{"compound": "Ca3PCl3 perovskite", "method": "GGA-PBE", "effective mass of electrons [m₀]": 0.47}